First-principles data

rhombohedral MgFe2PdO6(0001) surface [R3]
functional: r2SCAN+U
γ_surf: 1.35 J/m²

orthorhombic Lu6HfO11 [Cmc2_1]
functional: PBE0
remark: without LO-TO splitting
highest-frequency Γ mode without LO–TO splitting: 651 cm-1

hexagonal YGaO3 [P6_3cm], temperature: 300, mass of: Ga, mass: 114.8
functional: Boltzmann equation in r2SCAN, with Ga's mass set to 114.8
off-diagonal share of the phonon thermal conductivity at 300 K from r2SCAN Boltzmann transport with one atomic species assigned a different mass: 6.01 %
Γ_4ph/Γ_total of heat-carrying phonons at 300 K (r2SCAN, BTE, mass of one element changed): 4.5 %
Λ50 at 300 K (phonon BTE, r2SCAN, mass of one element changed): 101.6 nm
r2SCAN phonon thermal conductivity in the a direction at 300 K from Boltzmann transport theory with one element's mass artificially altered: 9.28 W/(m K)
κL along b at 300 K (r2SCAN, phonon BTE, modified mass for one element): 9.28 W/(m K)
lattice thermal conductivity along the c axis at 300 K (BTE, r2SCAN, one element's mass modified): 13.30 W/(m K)

monoclinic AgCd2InS4 [Cm]
functional: r2SCAN+rVV10
volume: 24.6 Å³ per atom

cubic Os2TaIn [Fm-3m]
functional: r2SCAN+rVV10
E_f: -0.15 eV per atom

monoclinic Sc4SbI5(100) surface [C2/m]
functional: DFT-PBEsol
work function φ: 2.98 eV

orthorhombic ZnBe4Se5 [Imm2], temperature: 300, grain: 20
functional: Boltzmann equation in PET-MAD, on a structure that the potential relaxed and DFT didn't
directionally averaged lattice contribution to the thermal conductivity at 300 K (MLFF + BTE): 29.22 W/(m K)
highest principal lattice thermal conductivity at 300 K from the Peierls–Boltzmann equation with a machine-learned force field: 37.50 W/(m K)
LTC in the most thermally resistive direction at 300 K from the phonon Boltzmann equation with MLIP force constants: 22.03 W/(m K)
κL,max/κL,min at 300 K (MLIP, BTE): 1.70
mean lattice contribution to the thermal conductivity at 300 K with all elements monoisotopic (Boltzmann equation, machine-learnt potential): 35.41 W/(m K)
phonon ⟨Γ/ω⟩ at 300 K (MLIP, BTE): 0.39 %

rhombohedral CdZnSeS [R3m]
functional: r2SCAN's bands fitted to HSE06's (with spin-orbit coupling)
bandgap of the input band structure (HSE06 with SOC): 1.50 eV

TlSe-type TlInS2 [I4/mcm], temperature: 600, bands: hse06, carriers: holes, doping: 19
functional: phonons at Γ and the response to a field (r2SCAN+rVV10)
effective energy of the polar optical phonons: 16 meV

tetragonal Ga2Te5 [P4/nnc]
functional: r2SCAN+rVV10
shear modulus: 18 GPa
Young's modulus: 43 GPa

orthorhombic In5As3Se3 [Pmm2]
functional: AMSET without the carriers' screening of phonons (r2SCAN's bands fitted to HSE06's, with spin-orbit coupling)
relative contribution of polar optical phonons to electron scattering in the pure crystal at 600 K: 97 %
n-type power factor anisotropy at 600 K (AMSET, best-axis peak over worst-axis value at the same doping): 1.2
AMSET power factor at 600 K and optimal electron doping along the most favourable axis: 5.3 μW/(cm K²)
AMSET n-type conductivity at 600 K for n = 10¹⁹ cm⁻³: 314 S/cm
μn from AMSET at 600 K and 10¹⁹ electrons/cm³: 196 cm2/V·s

Bi8SiF6 [C2/c]
functional: DFT-r2SCAN
bulk modulus B: 22 GPa

cubic Zr2Rh6B [Fm-3m]
functional: DFT-r2SCAN
volume: 14.3 Å³ per atom

monoclinic Cs2HgSiTe4 [C2/c]
functional: r2SCAN+rVV10
mass density: 5.10 g/cm³
decomposition energy (negative if stable): -1 meV atom⁻¹
cohesive energy of the solid: 2.81 eV per atom

monoclinic NaBiO2 [C2/c], wavelength: 430, thickness: 400, diameter: 20, bias: 0.8, gap: HSE06, bands: semilocal
functional: AMSET (on r2SCAN's bands)
electron mobility in the photodiode: 41.4 cm2/V·s
hole mobility in the photodiode: 13.5 cm2/V·s

tetragonal Nb2Ru4CdSn [I4_1/amd]
functional: DFT-HSE06
remark: without spin-orbit coupling
calculated Eg: 0.10 eV

trigonal Lu5BiPtSn5O21 [P-3m1]
functional: DFT-r2SCAN
mass density: 8.91 g/cm³
cohesive energy of the solid: 5.70 eV per atom

SOF2 [Pmn21], element: S, hole: whole
functional: DFT-r2SCAN
E(first peak) − E(first inflection): 0.6 eV

orthorhombic PdO2 [Pnnm], gap: G0W0, wavelength: 248, thickness: 500
functional: r2SCAN+rVV10 with independent particles and G0W0's gap, where absorption reaches 1 per μm
remark: by direct transitions alone, 0.39 eV above the indirect gap
absorption onset (α = 1 μm⁻¹): 1.27 eV

Ba4ScNb3O12 [Im-3m]
functional: DFT-r2SCAN
volume: 13.9 Å³ per atom

tetragonal HfTe4 [P4/mcc]
functional: r2SCAN+rVV10
E_f: -0.58 eV per atom

Ca5MgZn8O2N8 [R-3m], gap: own, wavelength: 193, period: 100, width: 30, height: 150
functional: r2SCAN, with independent particles
film RI at 193 nm: 2.12
k_film(193 nm): 1.08

Tl2Ag2HgZn3As4Se12 [C2]
functional: DFT-HSE06
calculated smallest direct gap: 1.95 eV

monoclinic CaLaNb2O3N3(021) surface [Pm]
functional: DFT-r2SCAN
γ_surf: 1.45 J/m²